Calculated properties

With r²SCAN, we obtain for a-In-Ga-Zn-O (In:Ga:Zn = 1:2:1) containing an H_i defect (0 charge state, H–Zn bond length 1.72 Å, shortest H···O distance 2.29 Å) (remark: a learned potential made the glass) a Bader charge of H of -0.11 e. With r²SCAN, we obtain for interstitial H in amorphous InGaZnO4 (cooled at 3 K/ps) (charge 0, with H bonded to Zn at 1.70 Å, Zn at 1.83 Å, and 2.48 Å from the nearest O) (remark: a learned potential made the glass) a Bader charge of H of -0.21 e. With r²SCAN, we obtain for the bound H–vacancy pair, with the vacancy on the Ti site, in TiSi2 (Fddd, No. 70) (H coordination: 2 Si + 1 Ti) a Bader charge of H of -0.56 e and a Bader volume of H of 5.4 Å³. With r²SCAN, we obtain for H at an interstitial site in amorphous Ga-Zn oxide (Ga:Zn = 1:5 at. ratio) (q = 0, d(H–Zn) = 1.59 Å, 1.72 Å, d_min(H···O) = 2.45 Å) (remark: a learned potential made the glass) a Bader charge of H of -0.30 e. With r²SCAN, we obtain for H trapped at a vacancy of Mo in Mo3Al (Pm-3n) (H next to 3 Mo and 1 Al) a Bader charge of H of -0.44 e and a Bader volume of H of 5.0 Å³. With r²SCAN, we obtain for an extra H atom in amorphous Mo2C (in one cell, at the most stable site, with nearby atoms Mo 1.97, Mo 2.01, Mo 2.07, Mo 2.07, Mo 2.08, Mo 2.14 Å away) (remark: a learned potential made the glass) a Bader charge of H of -0.51 e, a rough partial volume of H of 1.7 Å³ and a largest displacement of a host atom (one of Mo) of 0.09 Å. Calculations on an O vacancy holding one H in amorphous In-Si oxide (In:Si = 5:1) (charge 0, with H bonded to In at 2.05 Å, In at 2.08 Å, and 2.65 Å from the nearest O) with r²SCAN (remark: a learned potential made the glass) yield a Bader charge of H of -0.49 e. With r²SCAN, we obtain for V_O containing one H in a-Ga2O3 (q = 0, d(H–Ga) = 1.61 Å, 1.76 Å, d_min(H···O) = 2.55 Å) (remark: a learned potential made the glass) a Bader charge of H of -0.42 e. Calculations on one H atom captured in an O vacancy in a-InGaZnO_x (In:Ga:Zn = 4:1:1) (charge: 0, H–Ga bond: 1.79 Å, H–In bond: 1.84 Å, nearest O to H: 2.47 Å) with r²SCAN (remark: a learned potential made the glass) yield a Bader charge of H of -0.45 e. Calculations on one H atom captured in an O vacancy in a-InGaZnO_x (In:Ga:Zn = 1:3:6) (charge: 0, H–Zn bond: 1.78 Å, H–In bond: 1.86 Å, nearest O to H: 2.70 Å) with r²SCAN (remark: a learned potential made the glass) yield a Bader charge of H of -0.41 e. With r²SCAN, we obtain for hydrogen in an interstitial position (H(i)) in TiAl3 (I4/mmm, No. 139) (most favorable position, H surrounded by 1 Ti and 4 Al atoms) a Bader charge of H of -1.26 e and a Bader volume of H of 7.8 Å³. Calculations on an O vacancy holding one H in amorphous In-Ga-Zn oxide (In:Ga:Zn = 1:3:2) (charge 0, with H bonded to Zn at 1.65 Å, In at 2.16 Å, and 2.81 Å from the nearest O) with r²SCAN (remark: a learned potential made the glass) yield a Bader charge of H of -0.42 e. Calculations on one H atom captured in an O vacancy in a-InGaZnO_x (In:Ga:Zn = 3:2:1) (charge: 0, H–Ga bond: 1.64 Å, H–Zn bond: 1.68 Å, nearest O to H: 2.43 Å) with r²SCAN (remark: a learned potential made the glass) yield a Bader charge of H of -0.48 e. Calculations on interstitial H at the (111) extrinsic stacking fault in GaAs (F-43m, No. 216) (in the q = +1 charge state) with r2SCAN (VASP) yield a Bader charge of H (on the lowest site in or beside the fault) of -0.3 e, a shortest H-As distance (on the lowest site in or beside the fault) of 1.540 Å, a Bader charge of H (far from the fault) of -0.3 e and a shortest H-As distance (far from the fault) of 1.536 Å. Calculations on an O vacancy holding one H in amorphous In-Ga oxide (In:Ga = 1:5) (charge 0, with H bonded to Ga at 1.57 Å, Ga at 1.76 Å, and 2.29 Å from the nearest O) with r²SCAN (remark: a learned potential made the glass) yield a Bader charge of H of -0.45 e. With r²SCAN, we obtain for interstitial H in amorphous In-Ga-Zn oxide (In:Ga:Zn = 2:1:1) (charge 0, with H bonded to In at 1.86 Å, and 2.43 Å from the nearest O) (remark: a learned potential made the glass) a Bader charge of H of -0.21 e. Calculations on a-In-Ga-Zn-O (In:Ga:Zn = 5:1:6) containing an H_i defect (charge state q = 0, hydrogen forming 1.78 and 1.80 Å bonds to Zn and a bond of 2.09 Å to In, with its nearest O at 2.27 Å) with r²SCAN (remark: a learned potential made the glass) yield a Bader charge of H of -0.27 e. With r²SCAN, we obtain for the V_O+H complex in a-InSnO with In:Sn = 9:1 (0 charge state, H–In bond length 1.79 Å, shortest H···O distance 2.59 Å) (remark: a learned potential made the glass) a Bader charge of H of -0.43 e. With r²SCAN, we obtain for interstitial H at the intrinsic stacking fault on (111) in ZnS (F-43m) (charge +1) a Bader charge of H (on the lowest site in the fault) of -0.03 e, a distance from H to its nearest atom (on the lowest site in the fault) of 1.343 Å, a Bader charge of H (far from the fault) of -0.05 e and a distance from H to its nearest atom (far from the fault) of 1.343 Å. Calculations on one additional H atom incorporated in an amorphous Ti37Al27C36 matrix (in one cell, at the highest saddle of the easiest endless path, with nearby atoms Al 1.66, Ti 1.83, C 2.14 Å away) with r²SCAN (remark: a learned potential made the glass) yield a Bader charge of H of -0.78 e, a rough partial volume of H of 2.5 Å³ and a largest displacement of a host atom (one of Al) of 0.20 Å. Calculations on one H atom captured in an O vacancy in a-InGaZnO_x (In:Ga:Zn = 1:4:1) (charge: 0, H–Ga bond: 1.64 Å, H–In bond: 2.20 Å, nearest O to H: 2.59 Å) with r²SCAN (remark: a learned potential made the glass) yield a Bader charge of H of -0.46 e. With r²SCAN, we obtain for one H atom captured in an O vacancy in a-InGaZnO_x (In:Ga:Zn = 1:1:2) (charge: 0, H–Ga bond: 1.66 Å, H–In bond: 2.17 Å, nearest O to H: 2.38 Å) (remark: a learned potential made the glass) a Bader charge of H of -0.46 e. Calculations on an O vacancy holding one H in amorphous In-Ga oxide (In:Ga = 1:2) (charge 0, with H bonded to Ga at 1.66 Å, In at 2.10 Å, and 2.53 Å from the nearest O) with r²SCAN (remark: a learned potential made the glass) yield a Bader charge of H of -0.47 e. Calculations on the V_O+H complex in a-GaZnO with Ga:Zn = 1:1 (charge: 0, H–Ga bond: 1.59 Å, H–Zn bond: 1.91 Å, nearest O to H: 2.83 Å) with r²SCAN (remark: a learned potential made the glass) yield a Bader charge of H of -0.44 e. Calculations on one additional H atom incorporated in an amorphous Cu50Zr50 matrix (in one cell, at the highest saddle of the easiest endless path, with nearby atoms Cu 1.72, Zr 2.03, Zr 2.05, Zr 2.53 Å away) with r²SCAN (remark: a learned potential made the glass) yield a Bader charge of H of -0.59 e, a rough partial volume of H of 2.3 Å³, a change in the cell's magnetic moment on adding H of -0.15 μB and a largest displacement of a host atom (one of Zr) of 0.17 Å. Calculations on H migration by the interstitial mechanism in Au (Fm-3m) (at the highest saddle for diffusion in three dimensions, H next to 4 Au) with r²SCAN yield a Bader charge of H of 0.00 e and a Bader volume of H of 2.8 Å³. Calculations on hydrogen hopping between interstitial positions in NbN (P-6m2, No. 187) (top of the minimum-energy path for diffusion along [001], 1 N in the first coordination shell of H) with r²SCAN yield a Bader charge of H of 0.34 e and a Bader volume of H of 1.6 Å³. Calculations on H migration by the interstitial mechanism in W (Pm-3n) (at the highest saddle for diffusion in three dimensions, H next to 3 W) with r²SCAN yield a Bader charge of H of -0.54 e and a Bader volume of H of 3.4 Å³. With r²SCAN, we obtain for one additional H atom incorporated in an amorphous Ti60Ni40 matrix (in one cell, at the highest saddle of the easiest endless path, with nearby atoms Ni 1.59, Ti 1.87, Ti 1.97, Ti 1.97 Å away) (remark: a learned potential made the glass) a Bader charge of H of -0.59 e, a rough partial volume of H of 3.0 Å³, a change in the cell's magnetic moment on adding H of 0.12 μB and a largest displacement of a host atom (one of Ti) of 0.13 Å. With r²SCAN, we obtain for the bound H–vacancy pair, with the vacancy on the Hf site, in HfN (Fm-3m, No. 225) (nearest neighbors of H: 1 N) a Bader charge of H of 0.46 e and a Bader volume of H of 2.6 Å³. Calculations on H migration by the interstitial mechanism in MoN (Pnma) (at the highest saddle for diffusion along [010], H next to 1 N, host N displaced off the lattice sites) with r²SCAN yield a Bader charge of H of 0.16 e and a Bader volume of H of 1.9 Å³. Calculations on an extra H atom in amorphous WSi2 (in one cell, at the highest saddle of the easiest endless path, with nearby atoms W 1.82, W 1.85, Si 2.01, Si 2.05 Å away) with r²SCAN (remark: a learned potential made the glass) yield a Bader charge of H of -0.42 e, a rough partial volume of H of 3.3 Å³ and a largest displacement of a host atom (one of Si) of 0.21 Å.